Calculated properties

HgZnO2 (11-20) [P3m1, no. 156], 5.0 Å thick film; PBEsol; electron affinity χ 4.59 eV
Sn2Ge2Se3S, isolated sheet; PBEsol (remark: doubtful); electron affinity χ 3.93 eV
KNaGe7 (11-20) [P3m1, no. 156], 9.4 Å thick film; PBE; electron affinity χ 2.89 eV
Ga4AlSb5 (11-20) [R3m, no. 160], 6.6 Å thick film; PBEsol+D3; electron affinity χ 4.49 eV
Ba2PCl [R-3m], (11-20) surface, 4.6 Å film; r2SCAN; electron affinity χ 1.36 eV
Zn3PbSi2Cl18, isolated sheet; LDA; electron affinity χ 6.43 eV
Ge5SSe2Te2 [Cm], (010) surface, 8.0 Å film; LDA; electron affinity χ 4.22 eV
In3Al2As2Sb3 (11-20) [R3m, no. 160], 8.9 Å thick film; PBE; electron affinity χ 3.88 eV